Calculated properties

According to r²SCAN, a Ga atom (neighbours O at 1.84, 1.87 and 1.91 Å; H at 1.57 Å; nearest metal Ga at 2.98 Å; 1.57 Å from the defect) at interstitial H (charge -1; as H on metal; nearest metals Ga at 1.6 Å, In at 2.4 Å, Zn at 2.9 Å, Ga at 2.9 Å and Ga at 3.0 Å) in a-InGaZnO (In:Ga:Zn = 1:3:6) (remark: not checked against measurements; a learned potential made the glass; usually not the lowest form at this charge; without the cell's charged background, about 0.2 eV higher per unit of positive charge; with the core hole its sign may differ) has an initial-state ΔBE(Ga 1s) vs. the Ga mean in the defect-free film of 0.33 eV and an initial-state Ga 1s core-level binding energy shift relative to the same atom in the defect-free structure of -0.18 eV.
According to r²SCAN, a Ga atom (bonded to 6 O; 3.90 Å from the defect) at an O vacancy holding two H (charge 0; as two H on metals; the missing O was bonded to 3 In and 1 Zn; nearest metals In at 2.1 Å, In at 2.1 Å, In at 2.1 Å, In at 3.3 Å and In at 3.8 Å) in a-InGaZnO (In:Ga:Zn = 4:1:1) (remark: not checked against measurements; a learned potential made the glass; includes a lasting rearrangement of the glass; with the core hole its sign may differ) has an initial-state ΔBE(Ga 1s) vs. the Ga mean in the defect-free film of -0.08 eV and an initial-state Ga 1s core-level binding energy shift relative to the same atom in the defect-free structure of -0.18 eV.
According to r²SCAN, a Ga atom (neighbours O at 1.82, 1.85 and 1.88 Å; H at 1.57 Å; nearest metal Ga at 2.98 Å; 1.57 Å from the defect) at interstitial H (charge -1; as H on metal; nearest metals Ga at 1.6 Å, Ga at 2.3 Å, In at 2.5 Å, Ga at 3.0 Å and Ga at 3.2 Å) in a-InGaZnO4 (cooling rate 270 K/ps) (remark: not checked against measurements; a learned potential made the glass; usually not the lowest form at this charge; without the cell's charged background, about 0.2 eV higher per unit of positive charge; with the core hole its sign may differ) has an initial-state ΔBE(Ga 1s) vs. the Ga mean in the defect-free film of 0.06 eV and an initial-state Ga 1s core-level binding energy shift relative to the same atom in the defect-free structure of -0.37 eV.
According to r²SCAN, a Ga atom (bonded to 5 O; to 6 O without the defect; 3.89 Å from the defect) at interstitial H (charge -1; as a hydroxyl; nearest metals Ga at 2.4 Å, Ga at 2.4 Å, Ga at 2.5 Å, In at 2.7 Å and In at 2.9 Å) in a-InGaZnO (In:Ga:Zn = 1:4:1) (remark: not checked against measurements; a learned potential made the glass; metals trap two of the electrons, and in HSE06 such forms are almost never as stable as charge +1; includes a lasting rearrangement of the glass; without the cell's charged background, about 0.2 eV higher per unit of positive charge; with the core hole its sign may differ) has an initial-state ΔBE(Ga 1s) vs. the Ga mean in the defect-free film of 0.15 eV and an initial-state Ga 1s core-level binding energy shift relative to the same atom in the defect-free structure of 0.11 eV.
At the r²SCAN level, a Ga atom (bonded to 4 O; 3.21 Å from the defect) at an O vacancy (charge 0; the missing O was bonded to 2 In and 1 Zn; nearest metals In at 1.3 Å, In at 2.2 Å, Zn at 2.8 Å, Ga at 3.2 Å and In at 3.5 Å) in amorphous In-Ga-Zn oxide (In:Ga:Zn = 3:1:1) (remark: not checked against measurements; a learned potential made the glass; includes a lasting rearrangement of the glass; with the core hole its sign may differ) shows an initial-state ΔBE(Ga 1s) vs. the Ga mean in the defect-free film of 0.24 eV and an initial-state Ga 1s core-level binding energy shift relative to the same atom in the defect-free structure of 0.28 eV.
At the r²SCAN level, a Ga atom (neighbours O at 1.87, 1.89 and 1.90 Å; H at 1.55 Å; nearest metal In at 3.02 Å; 1.55 Å from the defect) at interstitial H (charge -1; as H on metal; nearest metals Ga at 1.5 Å, In at 3.0 Å, In at 3.0 Å, Ga at 3.1 Å and Ga at 3.2 Å) in amorphous In-Ga-O with In:Ga = 1:2 (remark: not checked against measurements; a learned potential made the glass; usually not the lowest form at this charge; without the cell's charged background, about 0.2 eV higher per unit of positive charge; with the core hole its sign may differ) shows an initial-state ΔBE(Ga 1s) vs. the Ga mean in the defect-free film of 0.17 eV and an initial-state Ga 1s core-level binding energy shift relative to the same atom in the defect-free structure of -0.19 eV.
At the r²SCAN level, a Ga atom (bonded to 4 O; 3.93 Å from the defect) at an O vacancy (charge +2; the missing O was bonded to 4 In; nearest metals In at 2.1 Å, In at 2.2 Å, In at 2.6 Å, In at 2.9 Å and In at 3.5 Å) in a-InGaZnO (In:Ga:Zn = 2:1:1) (remark: not checked against measurements; a learned potential made the glass; without the cell's charged background, about 0.2 eV higher per unit of positive charge; with the core hole its sign may differ) shows an initial-state ΔBE(Ga 1s) vs. the Ga mean in the defect-free film of 0.44 eV and an initial-state Ga 1s core-level binding energy shift relative to the same atom in the defect-free structure of 0.10 eV.
At the r²SCAN level, a Ga atom (bonded to 5 O; to 4 O without the defect; 2.21 Å from the defect) at interstitial H (charge -1; as H on metal; nearest metals Zn at 1.6 Å, In at 2.2 Å, Ga at 2.2 Å, Ga at 3.3 Å and Zn at 3.6 Å) in a-InGaZnO (In:Ga:Zn = 1:2:1) (remark: not checked against measurements; a learned potential made the glass; usually not the lowest form at this charge; includes a lasting rearrangement of the glass; without the cell's charged background, about 0.2 eV higher per unit of positive charge; with the core hole its sign may differ) shows an initial-state ΔBE(Ga 1s) vs. the Ga mean in the defect-free film of 0.37 eV and an initial-state Ga 1s core-level binding energy shift relative to the same atom in the defect-free structure of 0.30 eV.
At the r²SCAN level, a Ga atom (bonded to 4 O; 3.98 Å from the defect) at an O vacancy holding one H (charge +1; as H on metal; the missing O was bonded to 2 In, 1 Ga and 1 Zn; nearest metals Ga at 1.8 Å, In at 2.1 Å, Zn at 2.5 Å, In at 2.5 Å and In at 3.6 Å) in amorphous In-Ga-Zn oxide (In:Ga:Zn = 2:3:1) (remark: not checked against measurements; a learned potential made the glass; without the cell's charged background, about 0.2 eV higher per unit of positive charge; with the core hole its sign may differ) shows an initial-state ΔBE(Ga 1s) vs. the Ga mean in the defect-free film of 0.25 eV and an initial-state Ga 1s core-level binding energy shift relative to the same atom in the defect-free structure of 0.14 eV.
According to r²SCAN, a Ga atom (bonded to 4 O; 3.85 Å from the defect) at an O vacancy (charge 0; the missing O was bonded to 1 In and 2 Ga; nearest metals Ga at 1.5 Å, Ga at 1.6 Å, In at 2.7 Å, Zn at 3.3 Å and In at 3.5 Å) in a-InGaZnO (In:Ga:Zn = 1:3:2) (remark: not checked against measurements; a learned potential made the glass; with the core hole its sign may differ) has an initial-state ΔBE(Ga 1s) vs. the Ga mean in the defect-free film of 0.08 eV and an initial-state Ga 1s core-level binding energy shift relative to the same atom in the defect-free structure of -0.06 eV.
According to r²SCAN, a Ga atom (neighbours O at 1.85, 1.86 and 1.88 Å; H at 1.59 Å; nearest metal Ga at 3.03 Å; 1.59 Å from the defect) at an O vacancy holding one H (charge -1; as H on metal; the missing O was bonded to 3 Ga; nearest metals Ga at 1.3 Å, Ga at 1.8 Å, Ga at 2.5 Å, Ga at 3.0 Å and Ga at 3.1 Å) in amorphous Ga2O3 (a-Ga2O3) (remark: not checked against measurements; a learned potential made the glass; metals trap two of the electrons, and in HSE06 such forms are almost never as stable as charge +1; without the cell's charged background, about 0.2 eV higher per unit of positive charge; with the core hole its sign may differ) has an initial-state ΔBE(Ga 1s) vs. the Ga mean in the defect-free film of 0.47 eV and an initial-state Ga 1s core-level binding energy shift relative to the same atom in the defect-free structure of 0.26 eV.
At the r²SCAN level, a Ga atom (bonded to 4 O and 1 H; to 4 O without the defect; 2.18 Å from the defect) at interstitial H (charge -1; as H on metal; nearest metals Ga at 1.7 Å, Ga at 2.0 Å, Ga at 2.2 Å, Ga at 2.7 Å and Ga at 2.9 Å) in amorphous Ga-Zn oxide (Ga:Zn = 5:1) (remark: not checked against measurements; a learned potential made the glass; usually not the lowest form at this charge; without the cell's charged background, about 0.2 eV higher per unit of positive charge; with the core hole its sign may differ) shows an initial-state ΔBE(Ga 1s) vs. the Ga mean in the defect-free film of -0.22 eV and an initial-state Ga 1s core-level binding energy shift relative to the same atom in the defect-free structure of -0.12 eV.